Calculated properties

| crystal | system | functional | remark | vertical level above valence band of bixbyite In2O3 (charge +1 to 0) [eV] | E(q = 0, geometry of q = +1) − E(q = 0, relaxed geometry) [eV] | vertical level above valence band of bixbyite In2O3 (charge 0 to +1) [eV] | E(q = +1, geometry of q = 0) − E(q = +1, relaxed geometry) [eV] | offset ΔQ of the potential energy minima in the configuration coordinate diagram, +1/0 [amu^½ Å] |
|---|---|---|---|---|---|---|---|---|
| V_O near the interface of an amorphous Al₂O₃ layer on bixbyite In₂O₃(001) | 7.2 Å into the bixbyite In2O3 from interface 2, at a site bonded to 4 In | HSE06 | one site in one model; one charge is only metastable; this method missed its lab check; includes rebonding | 3.19 | 0.40 | 2.13 | 0.66 | 7.3 |